Computed values

With MACE-MPA-0 (machine-learned potential), we obtain for Hf2PdPtGe2 (space group Pmc21, No. 26) (remark: without LO-TO splitting) a top zone-centre optical mode of 225 cm-1.
Calculations on ordered GeTe0.75Se0.25 (space group Pm-3m, No. 221) with MACE-MPA-0 (machine-learned potential) (remark: without LO-TO splitting) yield a top zone-centre optical mode of 92 cm-1.
With DFT (PBEsol), we obtain for Ga13C2 (space group R-3m) (remark: without LO-TO splitting) a top zone-centre optical mode of 724 cm-1.
Calculations on LuZnGe (space group P63/mmc, No. 194) with rev-vdW-DF2 (remark: without LO-TO splitting) yield a top zone-centre optical mode of 250 cm-1.
With PET-MAD-S 1.6 (machine-learned potential), we obtain for ordered In0.875Al0.125P (space group Pmm2, No. 25) (remark: without LO-TO splitting) a top zone-centre optical mode of 413 cm-1.
Calculations on C3H6S (space group P21/c, No. 14) (under 1.5 GPa pressure) with rVV10 (remark: without LO-TO splitting) yield a top zone-centre optical mode of 3043 cm-1.
With SevenNet-l3i5 (machine-learned potential), we obtain for LuZr4TiGe4 (space group P4/m, No. 83) (remark: without LO-TO splitting) a top zone-centre optical mode of 237 cm-1.
Calculations on B2 IrAl (space group Pm-3m, No. 221) (under 16 GPa pressure) with vdW-DF-cx (remark: without LO-TO splitting) yield a top zone-centre optical mode of 337 cm-1.
With r2SCAN+D3(BJ), we obtain for C6H6N2OS2 (space group P21, No. 4) (under 1 GPa pressure) (remark: without LO-TO splitting) a top zone-centre optical mode of 3532 cm-1.
With PET-MAD-S 1.6 (machine-learned potential), we obtain for PbNbF6 (space group Fm-3m, No. 225) (remark: without LO-TO splitting) a top zone-centre optical mode of 606 cm-1.
Calculations on MnFeCo3Ni3 (space group P4mm, No. 99) with PET-OMat-S (machine-learned potential) (remark: without LO-TO splitting) yield a top zone-centre optical mode of 279 cm-1.
Calculations on Hf5Sc2N3 (space group R-3m) with PET-MAD-S 1.6 (machine-learned potential) (remark: without LO-TO splitting) yield a top zone-centre optical mode of 493 cm-1.
Calculations on Li2LaYS4 (space group I-4m2, No. 119) with MACE-MPA-0 (machine-learned potential) (remark: without LO-TO splitting) yield a top zone-centre optical mode of 267 cm-1.
Calculations on MgAc2O4 (space group I4/mmm, No. 139) with SevenNet-0 (machine-learned potential) (remark: without LO-TO splitting) yield a top zone-centre optical mode of 570 cm-1.
Calculations on Rb2NaP (space group P63/mmc) with BLYP+D3(BJ) (remark: without LO-TO splitting) yield a top zone-centre optical mode of 192 cm-1.
With PET-MAD-S 1.6 (machine-learned potential), we obtain for RbAu2PSe4 (space group I222, No. 23) (remark: without LO-TO splitting) a top zone-centre optical mode of 404 cm-1.
With DFT (PBEsol), we obtain for Sr4RhAg3 (space group R-3m, No. 166) (remark: without LO-TO splitting) a top zone-centre optical mode of 134 cm-1.
With PET-OMat-S (machine-learned potential), we obtain for BaAuCu2 (space group R-3m, No. 166) (remark: without LO-TO splitting) a top zone-centre optical mode of 166 cm-1.
Calculations on ordered YTe0.5S0.5 (space group P63/mmc, No. 194) with PET-MAD-S 1.6 (machine-learned potential) (remark: without LO-TO splitting) yield a top zone-centre optical mode of 303 cm-1.
Calculations on CrFe3 (space group R-3m, No. 166) with MACE-MPA-0 (machine-learned potential) (remark: without LO-TO splitting) yield a top zone-centre optical mode of 240 cm-1.
Calculations on NpIr2Si2 (space group P4/nmm) (+2.25% uniaxial strain along [001]) with PET-OMat-S (machine-learned potential) (remark: not the ground state; without LO-TO splitting) yield a top zone-centre optical mode of 418 cm-1.
With PET-OMat-S (machine-learned potential), we obtain for CeIrAl4Ge2 (space group P4/mmm, No. 123) (remark: without LO-TO splitting) a top zone-centre optical mode of 369 cm-1.
Calculations on ordered PtIn0.75Al0.25 (space group I4/mmm, No. 139) with PET-OMAD-S (machine-learned potential) (remark: without LO-TO splitting) yield a top zone-centre optical mode of 275 cm-1.
With rev-vdW-DF2, we obtain for TiPtO4 (space group Cmmm, No. 65) (remark: without LO-TO splitting) a top zone-centre optical mode of 756 cm-1.
Calculations on KLaFeCl6 (space group P312, No. 149) with SevenNet-l3i5 (machine-learned potential) (remark: without LO-TO splitting) yield a top zone-centre optical mode of 237 cm-1.
With MACE-MPA-0 (machine-learned potential), we obtain for Mg2TeO5 (space group C2/c) (remark: without LO-TO splitting) a top zone-centre optical mode of 706 cm-1.
Calculations on Rb2MoOCl5 (space group I4mm) with PET-OMat-S (machine-learned potential) (remark: without LO-TO splitting) yield a top zone-centre optical mode of 867 cm-1.
With hybrid DFT (HSE06), we obtain for Nb2Ti3Cu4 (space group P-3m1, No. 164) (remark: without LO-TO splitting) a top zone-centre optical mode of 265 cm-1.
Calculations on Ga2Al5P7 (space group R3m) with PET-OMat-S (machine-learned potential) (remark: without LO-TO splitting) yield a top zone-centre optical mode of 465 cm-1.
Calculations on Be3CdCu3S7 (space group R3m, No. 160) with PET-OMAD-S (machine-learned potential) (remark: without LO-TO splitting) yield a top zone-centre optical mode of 565 cm-1.
Calculations on VNi2Ge (space group I4/mmm) with PET-OMat-S (machine-learned potential) (remark: without LO-TO splitting) yield a top zone-centre optical mode of 282 cm-1.
Calculations on Zn2TaN3 (space group C2/m, No. 12) with DFT (PBEsol) (remark: without LO-TO splitting) yield a top zone-centre optical mode of 691 cm-1.